Simulation summary

vdW-DF-cx predicts that a neutral Bi-on-Ge antisite defect in GeBi2Te4 [R-3m] (pure-element reservoirs, 28-atom supercell) has an energy of formation of 0.35 eV.
DFT-LDA predicts that a neutral Si interstitial in Si2N2O [Cmc21] (40-atom cell, from the pure elements) (remark: doubtful: it includes the strain energy of another functional's geometry) has an energy of formation of 4.98 eV.
SCAN predicts that a neutral Si-on-Mg antisite in bridgmanite (MgSiO3) [Pnma] (40-atom cell, from the pure elements) (remark: doubtful: it includes the strain energy of another functional's geometry) has an energy of formation of 6.70 eV.
DFT-LDA gives a neutral Ti vacancy in C49 TiSi2 [Cmcm] (Si-rich case, periodic cell with 30 atoms) (remark: doubtful: it includes the strain energy of another functional's geometry) an energy of formation of 1.26 eV.
GGA-PBEsol gives a neutral N-on-C antisite defect in TiW2CN2 [P-6m2] (pure-element reservoirs, 24-atom supercell) an energy of formation of -0.39 eV.
SevenNet-l3i5 (machine-learned potential) gives a neutral Hf vacancy (site 2 of 2) in ordered Hf0.8Ti0.2N [I4/mmm] (pure-element reservoirs, 50-atom supercell) an energy of formation of 2.37 eV.
GGA-PBE gives a neutral Fe-on-Ni antisite defect in FeNiN [P4/mmm] (pure-element reservoirs, 24-atom supercell) an energy of formation of 0.09 eV.
GGA-PBE gives a neutral Ni vacancy in cubic NiAs2 (As-rich case, periodic cell with 24 atoms) an energy of formation of 2.02 eV.
GGA-PBEsol predicts that the neutral H interstitial in Pt2Si3 [P63/mmc] (Pt-rich case, periodic cell with 30 atoms) has an energy of formation of 0.86 eV.
SevenNet-l3i5 (machine-learned potential) gives the neutral Si self-interstitial in YScSi2O7 [C2/m] (pure-element reservoirs, 44-atom supercell) an energy of formation of 4.24 eV.
r2SCAN meta-GGA predicts that a neutral Co-on-Hf antisite defect in ordered Hf0.5Ti0.5CoSb [R3m] (pure-element reservoirs, 24-atom supercell) (remark: doubtful: it includes the strain energy of another functional's geometry) has an energy of formation of 3.06 eV.
PET-OMat-S+D3(BJ) (machine-learned potential) predicts that a neutral N vacancy (site 1 of 8) in SiGe5N8 [Pm] (28-atom cell, from the pure elements) has an energy of formation of 3.18 eV.
GGA-PBE predicts that a neutral Mo vacancy in ordered TaW0.5Mo0.5N2 [P-6m2] (pure-element reservoirs, 32-atom supercell) has an energy of formation of 1.68 eV.
PET-OMat-S (machine-learned potential) gives a neutral P-on-As antisite defect (site 2 of 3) in a sheet of ordered SiAs0.5P0.5 (pure-element reservoirs, 36-atom supercell) an energy of formation of -0.21 eV.
DFT-LDA gives a neutral Nb-on-Ti antisite defect in TiNbB4 [P-3m1] (pure-element reservoirs, 54-atom supercell) (remark: doubtful: it includes the strain energy of another functional's geometry) an energy of formation of 1.16 eV.
DFT-LDA predicts that a neutral Te vacancy in alpha-MoTe2 (Mo-rich case, periodic cell with 24 atoms) (remark: doubtful: it includes the strain energy of another functional's geometry) has an energy of formation of 2.78 eV.